DFT results

Zr2AuP (No. 166); DFT-r2SCAN; interband ε2 (0.5 eV): 49; interband ε2 (0.75 eV): 44; interband ε2 (1 eV): 34; interband ε2 (1.25 eV): 31; interband ε2 (1.5 eV): 28; interband ε2 (2 eV): 15
Ca2YIn9 (P4/mmm); DFT-r2SCAN; interband ε2 (3 eV): 6.4; interband ε2 (5 eV): 5.6
MgFeRh4Al2 (P4/mmm); DFT-r2SCAN; interband ε2 (3 eV): 17; interband ε2 (5 eV): 5.1
Y4Pd12In (No. 229); DFT-r2SCAN; interband ε2 (3 eV): 15; interband ε2 (5 eV): 6.1
HfPd5Ge (No. 123); DFT-r2SCAN; interband ε2 (0.5 eV): 8.4; interband ε2 (0.75 eV): 16; interband ε2 (1 eV): 17; interband ε2 (1.25 eV): 23; interband ε2 (1.5 eV): 30; interband ε2 (2 eV): 35
Sr2Cu3ZnAl4 (P-4m2); DFT-r2SCAN; interband ε2 (0.5 eV): 54; interband ε2 (0.75 eV): 36; interband ε2 (1 eV): 26; interband ε2 (1.25 eV): 23; interband ε2 (1.5 eV): 19; interband ε2 (2 eV): 11
MgRh6GeAs3 (No. 187); DFT-r2SCAN; interband ε2 (3 eV): 16; interband ε2 (5 eV): 8.6
Ni9Al3C (No. 123); DFT-r2SCAN; interband ε2 (3 eV): 8.6; interband ε2 (5 eV): 8.1